Computed values

At the r2SCAN+rVV10, harmonic level, B2 thorium monotelluride shows a lowest optical phonon frequency ω_opt(Γ) in r2SCAN (< 0 if imaginary) of 117 cm-1, a highest zone-centre mode frequency from r²SCAN, neglecting LO–TO splitting of 117 cm-1, a lowest r2SCAN vibrational frequency among modes that double the unit cell (negative for an imaginary mode) of 76 cm-1, a max. imag. phonon freq. (r2SCAN, listed as negative, 0 if none) of 0 cm-1, a highest lattice vibrational frequency from the r2SCAN meta-GGA of 132 cm-1 and an avg. phonon freq. (DFT, r2SCAN) of 102 cm-1.

At the full matrix elements in PBEsol, on HSE06's bands level, Sr₂MgO₂Cl₂ (I4/mmm, no. 139) (carriers: both) shows a μe from full e–ph matrix elements of 39 cm²/(V s) and a hole mobility calculated with full matrix elements of 4 cm²/(V s).

At the r2SCAN+rVV10 level, BSeF (Amm2) shows an average volume per atom of 19.2 Å³/atom.

According to r2SCAN meta-GGA, the Lu-Mg-Pd compound LuMgPd (P-62m, no. 189) has a density ρ of 8.23 g cm⁻³, an energy above the convex hull of competing phases of -11 meV per atom, a cohesive energy of 4.05 eV per atom and an electronic density of states at the Fermi level N(EF) of 0.66 per eV per atom.

According to HSE06 hybrid DFT, the sodium magnesium tin sulfide Na₂MgSnS₄ (I-4, no. 82) has a computed VBM–CBM gap of 3.44 eV.

According to r2SCAN+rVV10 with independent particles and HSE06's gap, CsNbO₂F₂ (P4/mmm, no. 123) (gap: HSE06, wavelength: 589, thickness: 500) has an IPA optical dielectric constant of 3.63.

According to r2SCAN meta-GGA, Re₂O₅ (rhenium(V) oxide) (P6/mmm, no. 191) has a formation energy of -1.34 eV per atom.

At the r2SCAN+rVV10 level, the La-Pb compound La₄Pb₃ (I-43d, no. 220) shows a magnetization M of 0.00 μB per atom.

According to r2SCAN meta-GGA, TiNiSi-type LaPtSn has a density ρ of 10.37 g cm⁻³, an energy above the convex hull of competing phases of 14 meV per atom, a cohesive energy of 5.44 eV per atom and an electronic density of states at the Fermi level N(EF) of 0.67 per eV per atom.

According to r2SCAN meta-GGA, the magnesium nickel boride MgNi₃B₂ (P6₂22, no. 180) has a bulk modulus of 208 GPa, a G-modulus of 97 GPa and a Young's modulus E of 252 GPa.

At the r2SCAN meta-GGA level, LiAgO (Cmme) shows a mh* along the heaviest direction of 1.224 m_0 and a minimum direct VB1–VB2 splitting near the VBM of 1.11 eV.

At the DFT (PBEsol) level, the La-Cu-Al compound LaCu₂Al₂ (I4/mmm, no. 139) shows an average volume per atom of 18.2 Å³/atom.

According to r2SCAN meta-GGA, the Sc-Zr-Ru compound Sc₇Zr₁₀Ru₃ (P1, no. 1) has an average volume per atom of 21.4 Å³/atom.

At the strained cells' levels (r2SCAN, without spin-orbit coupling) level, CsICl₂ (cesium dichloroiodide) (R-3m, no. 166) (temperature: 300, bands: hse06, carriers: holes, doping: 19) shows a DP constant for holes of 1.0 eV.

At the r2SCAN+rVV10 level, the lutetium silver sulfide LuAgS₂ (I4₁md, no. 109) shows an average volume per atom of 20.7 Å³/atom.

At the r2SCAN meta-GGA level, LaAgGeS₄ (Ama2, no. 40) shows a density ρ of 4.57 g cm⁻³, an energy above the convex hull of competing phases of 5 meV per atom and a cohesive energy of 4.36 eV per atom.